Task: estimate the r²SCAN0 result for VInSbF6 (#143) (magnetic ordering: UUD).
Answer: maximum atom-resolved spin moment 2.709 μB and energy relative to the ferromagnetically initialized solution -0.046 meV per V atom

Q: What does LDA give for USbBi (#129) (ε_biax = +1.2% in the (001) plane)?
A: The electronic DOS in a window of about ±0.4 eV centered on the Fermi energy is 2.373 states/eV per atom and the maximum atom-resolved spin moment is 1.962 μB.

Q: What does r2SCAN give for SrSbVO5 (#2) (ε_biax = -2% in the (100) plane)?
A: The theoretical bandgap is 2.21 eV.

Q: What does HSE06 give for ordered FeCoSi0.25Ge0.75 (#2) (remark: doubtful: the cells may be in different spin or electronic states, so their differences needn't come from the stated change)?
A: The magnetic moment per atom is 1.30 μ_B/atom.

Task: estimate the RPA@r²SCAN result for SiSSe (#17).
Answer: energy relative to the ordered Pmm2 structure -12.29 meV per atom

Q: What does WC give for RuNiSi (#129) (same cell size and shape as PtNiSi)?
A: The electronic DOS in a window of about ±0.2 eV centered on the Fermi energy is 1.110 states/eV per atom, the spin polarization near the Fermi level is -20.97 % and the maximum atom-resolved spin moment is 0.690 μB.

Task: estimate the HSE06 result for AgZnF3 (#221) (remark: doubtful: it includes the strain energy of another functional's geometry).
Answer: formation energy from the elements -1.91 eV per atom

Q: What does PBEsol give for InCr5S8 (#12)?
A: The unit-cell edge length a is 17.63 Å, the lattice parameter b is 3.416 Å, the lattice parameter c is 8.439 Å, the ρ is 4.269 g cm⁻³, the average nearest-neighbour interatomic distance is 2.396 Å and the angle between the a and c axes of the conventional cell is 104.9 °.

Q: What does PET-MAD-S 1.6 (machine-learned potential) give for In5BAlP7 (#160)?
A: The mean atomic volume is 22.9 Å^3/atom.

Task: estimate the PBEsol+SOC result for ScPt2Zn2 (#123).
Answer: electronic DOS in a window of about ±0.2 eV centered on the Fermi energy 0.548 states/eV per atom

Q: What does MS-B86bl give for In2AlSe4 (I-4)?
A: The electronic DOS in a window of about ±0.2 eV centered on the Fermi energy is 0.341 states/eV per atom.

Q: What does PBEsol give for Ca4ZnSe5 (R-3m)?
A: The mean atomic volume is 23.9 Å^3/atom.

Q: What does SCAN give for ScGeSbS4 (#160)?
A: The orientationally averaged effective hole mass (harmonic average) is 0.653 m_e.

Task: estimate the r²SCAN+D3(BJ) result for ZnO (#156) (ε_biax = +3.6% in the (0001) plane).
Answer: CBM effective mass 0.18 m_e
In experiments on unstrained ZnO (P63mc), the electron mass is 0.29 m_e.

Q: What does r2SCAN give for TiFe4Zn (#216) (ε_biax = +0.8% in the (110) plane) (remark: doubtful)?
A: The electronic DOS in a window of about ±0.2 eV centered on the Fermi energy is 0.698 states/eV per atom, the spin polarization near the Fermi level is -34.43 % and the maximum atom-resolved spin moment is 2.120 μB.

Task: estimate the HSEsol result for a sheet of Pb2SSe.
Answer: theoretical direct band gap 1.825 eV

Q: What does optB88-vdW give for BaPb3 (#166) (ε_biax = +0.8% in the (0001) plane)?
A: The mean atomic volume is 37.1 Å^3/atom.

Task: estimate the PBEsol result for MnCr3Te4 (#111) (remark: without LO-TO splitting).
Answer: highest optical phonon frequency at Γ 266 cm-1

Task: estimate the PET-OMat-S (machine-learned potential) result for PuIn3 (#123) (ε_biax = +2.4% in the (001) plane) (remark: not the ground state).
Answer: mean atomic volume 26.0 Å^3/atom

Task: estimate the PBE+U result for Mn2FeF9 (C2/c).
Answer: maximum atom-resolved spin moment 4.460 μB

Q: What does PET-OMat-S (machine-learned potential) give for Ge2SeS3 (Pmc21)?
A: The mean atomic volume is 21.2 Å^3/atom.

Task: estimate the HSE06 result for Ti4CoAl3 (#8) ((001) biaxial strain, ε_∥ = +1%, ε_⊥ = 0).
Answer: theoretical bandgap 0.00 eV

Q: What does r2SCAN give for ordered TiTa0.5Nb0.5Co6 (#123)?
A: The mean atomic volume is 11.4 Å^3/atom.

Task: estimate the PBEsol result for BaCaSbBr (R-3m) (remark: without LO-TO splitting).
Answer: highest optical phonon frequency at Γ 179 cm-1